Simulation summary

At the rev-vdW-DF2 level, Ga in place of one Ru atom in the top plane of the Ru(10-11) surface (remark: this method missed its lab check on pure metals) shows a substitution energy E_sub with GaH3 gas minus 3/2 H2 as the Ga reservoir and solid Ru as the Ru reservoir of -3.12 eV and an energy of segregation from the corresponding site 4.4 Å deep to this site (negative if favorable) of -1.62 eV. According to rev-vdW-DF2, the band of the C-H stretch of CH bonded to two C and Ru (the lower in wavenumber of 2 such; one mode per cell) at the reacting site after the step Ru(EtCp)2 → C14H17Ru* + H* (Ru(EtCp)2 dissociates at a C-H bond of an ethyl's CH3) on p(2×2)-O on Ir(111) at a quarter monolayer in fcc hollows (slab model with a cell area of 1.0 nm²) (remark: such values missed their lab check in r2SCAN+rVV10; the product may have lower forms) has a harmonic vibrational frequency of 3067 cm⁻¹. At the rev-vdW-DF2 level, the band of the O-H stretch of OH bonded to Si (one mode per cell) at the reacting site before the step O-SiMe3* + Si2Cl6 → O-Si(SiCl3)Cl2* + SiMe3Cl (earlier: SiMe3(NMe2) binds at O-H and loses NMe2 as HNMe2; SiCl3 = trichlorosilyl) on α-cristobalite SiO2(101) slab bearing 4.9 single silanols (≡Si-OH) per square nanometer of surface (slab model with a cell area of 1.6 nm²) (remark: not checked against measurements) shows a surface-normal component of the infrared intensity per cell of 30 km/mol. According to r²SCAN on HSE06 geometries, a pair made of a gold substitutional and lithium at an interstitial site in c-Si (charge -1, spin 1/2, about C1 symmetry, nucleus: Si with 4 Si at 2.36 to 2.37 Å, 5.85 Å from the atom with the most spin) (remark: the isotropic part lacks core polarization) has an isotropic ²⁹Si hyperfine parameter A_iso of -25.3 MHz and an anisotropic ²⁹Si hyperfine constant b (A∥ = a + 2b) of -3.73 MHz. At the G0W0@ωB97X-D3(BJ)//ωB97X-D3(BJ) level, gaseous Cu(nacnac)(N2) (name: (N,N'-dimethyl-2,4-pentanediiminato)(dinitrogen)copper) (remark: not checked against measurements) shows a negative of the energy of occupied level 7 relative to vacuum, counted from the highest, degenerate levels grouped of 10.1 eV, a negative of the energy of occupied level 8 relative to vacuum, counted from the highest, degenerate levels grouped of 10.6 eV, a negative of the energy of occupied level 9 relative to vacuum, counted from the highest, degenerate levels grouped of 11.1 eV, a negative of the energy of occupied level 10 relative to vacuum, counted from the highest, degenerate levels grouped of 11.2 eV, a negative of the energy of occupied level 11 relative to vacuum, counted from the highest, degenerate levels grouped of 12.4 eV and a negative of the energy of occupied level 12 relative to vacuum, counted from the highest, degenerate levels grouped of 12.5 eV. According to transition-state theory on PBEsol with r²SCAN+rVV10's prefactor, a single Nb adatom at a close-packed step of W(110) (remark: the same calculation in r2SCAN+rVV10 missed its lab check on barriers) has a terrace hopping rate per path at 25 °C of 4.1 s⁻¹, a terrace hopping rate per path at 100 °C of 890 s⁻¹, a terrace hopping rate per path at 250 °C of 410000 s⁻¹ and a terrace hopping rate per path at 400 °C of 1.2e+07 s⁻¹. At the HSE06 on r²SCAN geometries level, one excess W atom in hydrogenated a-SiCN at 21 at.% H (q = +2, E_F = E_g/2 above the VBM, average of the lowest-energy sites of all cells) (remark: not checked against measurements; the glass is a bond-switching model; the guest binds to a flaw of the glass in some cells; the glass settled further in some cells) shows a solution energy (atomic W reference) of -4.54 eV. At the rev-vdW-DF2 level, ZrCp(NMe2)3 adsorbed on bare θ-TaN(0001), ending in Ta (coverage 1.12 per nm², reacted: split into ZrC11H22N3 (on Ta) and H (on Ta), 4 Zr-C and 2 C-H bonds opened and 1 Zr-H bond formed) (remark: the same calculation in r2SCAN+rVV10 missed its lab check; the surface is metastable, as it has a lower form; other products may be lower) shows a ΔE_ads, reactive, from the gas phase (exothermic < 0) of -6.30 eV. According to RPBE on r²SCAN+rVV10 geometries, one Ta atom on free-standing pristine monolayer 1H-MoS2, at 4% biaxial tension (remark: the same calculation in r2SCAN+rVV10 missed its lab check; the highest hop lies on one face, not in the crossing) has a transition-state energy for penetration relative to the free atom of -1.79 eV. According to HSE06, Cr on Si's site in Si2N2O (space group Cmc21) (charge +1, spin 1/2, about C1 symmetry, nucleus: N with 1 Cr at 1.75 Å and 2 Si at 1.77 Å, 1.75 Å from the atom with the most spin) has a p-orbital spin population in the atom's PAW sphere of -0.081 electrons. At the ωB97M-V/SMD//B3LYP-D4 level, the etch reaction of SiH(OH)2-SiH3 with NH4⁺/F⁻ (silicon cluster model, Si-Si bond breaking, aqueous) (extra explicit H2O: 3, etchant: 1 mol/L, preassociated, mechanism: associative) (remark: this method missed its lab check) shows an electronic complexation energy (reactant complex minus separated reactants) of -53.5 kJ/mol, an electronic energy of the first transition state (Si-F bond formation) relative to the separated reactants of -32.7 kJ/mol, an electronic energy of the first intermediate (adduct) relative to the separated reactants of -46.3 kJ/mol, a ΔE‡_elec (separated reactants → TS2, Si–Si bond rupture) of -15.9 kJ/mol, a ΔE_elec of INT2 (bond broken, new group on the center) vs. separated reactants of -33.3 kJ/mol and an electronic energy ΔE of the third TS (transfer of H) measured from the isolated reactants of -24.0 kJ/mol. At the r²SCAN on HSE06 geometries level, a pair made of hafnium-site niobium and nitrogen at an interstitial site in m-HfO2 (charge -1, spin 1/2, about C1 symmetry, nucleus: Hf with 7 O at 2.03 to 2.86 Å and 1 N at 2.18 Å, 3.53 Å from the atom with the most spin) (remark: this charge is never the stable one) shows a local spin population from Voronoi analysis of 0.010 electrons. At the r²SCAN level, ruthenium-site germanium in RuTi (space group Pm-3m) (remark: not checked against measurements) shows a dissolution energy of Ge with elemental bulk Ge and Ru as reference states of 1.35 eV. At the B3LYP-D4/C-PCM level, the first intermediate in the aqueous cleavage of the Ge-Ge bond of GeH(GeH3)(OH)-GeH3 (a cluster model of germanium) by NH2O⁻ (3 further explicit waters, etchant at 1 mol/L, associative path; at this point: adduct) shows a r(Ge–Ge_leaving) of 2.445 Å. At the GGA-PBEsol level, the (401) facet of Ni (space group Fm-3m) (unreconstructed (100) vicinal) (remark: not checked against measurements) shows a surface energy of 2.81 J m⁻². In the lab, Ni (Fm-3m) shows a mean surface energy of 1.9 J/m². According to PBE0-D3(BJ)//ωB97X-D3(BJ), the product complex for the gas-phase protonolysis reaction MoH3Cl2 + H2 → MoH4Cl + HCl (2S+1 = 2) (remark: not checked against measurements) has a H_rel (298 K, separated reactants as zero) of 106.5 kJ/mol.